Simulation summary

compound & space group & functional & remark & maximum zone-center phonon frequency (no LO-TO splitting) [cm^-1] \\
\hline
Al2B5N4P3 & Imm2 & PET-OMAD-S (machine-learned potential) & without LO-TO splitting & 917 \\